First-principles data

| formula | space group | theory | shear modulus [GPa] | Young's modulus [GPa] | Poisson ratio | density [g/cm³] | hydrostatic bulk modulus [GPa] | universal anisotropy index |
|---|---|---|---|---|---|---|---|---|
| La2Ag4In5 | Immm | r²SCAN | 24.0 | 64.0 | 0.33 | 8.07 | 61.1 | 1.4 |
| Y₄Rh₂Pt intermetallic | R3̄m | r²SCAN | 36.9 | 97.7 | 0.32 | 7.86 | 92.5 | 1.2 |